the study of a defect (r2SCAN, against HSE06's band edges, with one trapped carrier's self-interaction removed) run on orthorhombic Y2W3O12 (space group Pbcn), interstitial K finished: defect's formation energy in mid-gap, under the growth that favours it = 0.51 eV, mid-gap cost of interstitial K from its element = -2.77 eV
r2SCAN+rVV10 run on monoclinic BaSb2 (space group P21/m) finished: volume = 35.4 Å³ per atom
r²SCAN run on cubic MgCa3O(100) (space group Pm-3m) finished: adsorption energy of whole NH3 in r2SCAN = -0.62 eV
r²SCAN run on monoclinic Sc5SiSe5 (space group C2/m) finished: net magnetic moment = 0.00 μB per atom